Crystal & Space group & Method & Reflection dip wavelength λ$_{dip}$ [nm] & Reflectance at the dip minimum [%] \\
\hline
Ca6 In5 Sn1 & Cmmm, no. 65 & r2SCAN & 480 & 50 \\
Ba1 Ni2 Sn2 & C2/m, no. 12 & r2SCAN & 450 & 34 \\
SrCu4Ga2 & I4/mcm & r2SCAN & 560 & 44 \\
Al13 Sr7 & P$\bar{3}$m1, no. 164 & r2SCAN & 610 & 53 \\
Rh1 Y3 Zn1 & Fmmm, no. 69 & r2SCAN & 420 & 43 \\
Ag1 As4 Ca2 Pd3 & P$\bar{4}$m2, no. 115 & r2SCAN & 470 & 25 \\
Ca2 La1 Zn2 & P4/mbm, no. 127 & r2SCAN & 740 & 59 \\
Er3 In1 N1 & Pm$\bar{3}$m, no. 221 & r2SCAN & 450 & 47 \\
SrMgAu2Zn & I-4m2 & r2SCAN & 580 & 63 \\
Au2 Ba2 In1 & Cmmm, no. 65 & r2SCAN & 550 & 38 \\
Ba1 Cu1 S3 & P2$_1$, no. 4 & r²SCAN+rVV10 & 650 & 13 \\
Ga1 Ir1 Mn1 V1 & I$\bar{4}$m2, no. 119 & r2SCAN & 620 & 52 \\